According to r²SCAN+rVV10 with HSE06 band edges, substitutional F on the Te site in indium monotelluride (InTe) in R3m (Wyckoff position 3a at (0, 0, 0.49), chemical potentials most favourable to the defect) has a formation energy at the VBM for charge state +1 of 1.12 eV, a formation energy at the VBM for charge state 0 of 1.54 eV, a formation energy at the VBM for charge state -1 of 1.64 eV, a formation energy at the VBM for charge state -2 of 2.93 eV and a formation energy at the VBM for charge state -3 of 4.12 eV.
According to DFT-r2SCAN, As on N's site next to In on Ga's site in wurtzite GaN in P63mc has an association energy (> 0 is attractive) for As_N (q = +1) + In_Ga (q = 0) → (As_N-In_Ga) (q = +1) of -0.19 eV and an association energy (> 0 is attractive) for As_N (q = 0) + In_Ga (q = 0) → (As_N-In_Ga) (q = 0) of -0.25 eV.
According to r²SCAN+rVV10, GaKGe2F8 in P-1 has a calculated E_gap of 4.46 eV.
According to DFT-r2SCAN, the wurtzite aluminum phosphide (21-30) surface in P63mc (AlP termination above AlP) has an E_CBM − ESS (lowest unoccupied surface state) of 0.10 eV and an isotropic surface stress f (tensile positive) of 0.5 N/m.
At the r²SCAN with HSE06 band edges level, Y on Cd's site in CdCN2 in R-3m shows a number of unpaired electrons in the +1 charge state of 0.00, a number of unpaired electrons in the 0 charge state of 1 and a number of unpaired electrons in the -1 charge state of 0.00.
According to r²SCAN with HSE06 band edges, substitutional C on the N site in Ba2BN2F in Pnma (Wyckoff 4c, x = 0.31, y = 0.25, z = 0.74, in the chemical potential limit that most favors the defect) has a defect formation energy with EF halfway between the VBM and CBM of 1.42 eV.
According to DFT-r2SCAN, a complex of substitutional B on the C site and a native C interstitial in 4H-silicon carbide has a metastable E(0/-) - E_VBM of 1.91 eV.
At the DFT-r2SCAN level, the PdIrMg4Si2 (10-11) surface in P-6m2 (MgSi termination above Pd and, on the other side, Mg termination above Mg, MgSi and Ir) shows an average surface energy of the two slab faces of 1.31 J m⁻² and a tensile surface stress averaged over both faces and all in-plane directions of 1.5 N/m.
At the DFT-r2SCAN level, a chemically disordered alloy of Mo0.125Al0.875N in P63mc shows a volume of 10.8 Å^3/atom.
At the r²SCAN+rVV10 with HSE06 band edges level, an As vacancy in SnMgAsP in I212121 (at the chemical potential limit most favorable to the defect) shows a defect formation energy with EF halfway between the VBM and CBM of 1.87 eV.
According to r²SCAN+U+rVV10, CoMn2O6 in P-31m has a first-neighbor distance r(Co–O) of 1.88 angstrom and a first-neighbor distance r(Mn–O) of 1.90 angstrom.
According to r²SCAN with HSE06 band edges, substitutional Cl on the O site in SrZrP2O8 in P-1 (Wyckoff position 2i (0.31, 0.9, 0.58), at the chemical potential limit that most favours the defect) has a formation energy at the VBM for charge state +1 of -1.31 eV, a formation energy at the VBM for charge state 0 of 3.74 eV and a formation energy at the VBM for charge state -1 of 7.38 eV.
According to DFT-r2SCAN, the ZnBaAsF (101) surface in P4/nmm (Ba termination above ZnF) has an E_surf of 0.64 J m⁻².
According to r²SCAN with HSE06 band edges, substitutional Ni on the Al site in Al2AsP in P-4m2 (at the chemical potential limit most favorable to the defect) has a formation energy at the VBM for charge state +3 of 2.47 eV, a formation energy at the VBM for charge state +2 of 1.91 eV, a formation energy at the VBM for charge state +1 of 1.63 eV, a formation energy at the VBM for charge state 0 of 1.88 eV, a formation energy at the VBM for charge state -1 of 2.82 eV and a formation energy at the VBM for charge state -2 of 4.98 eV.
According to DFT-r2SCAN, a neutral Sn vacancy in calcium stannate (CaSnO3) in Pnma (Sn-rich chemical potentials) has a formation enthalpy of 10.66 eV.
At the r²SCAN+rVV10 with HSE06 band edges level, a Se vacancy in CdCuAgGeSe4 in I-4 (at the chemical potential limit most favorable to the defect) shows a defect formation energy with EF halfway between the VBM and CBM of 1.43 eV.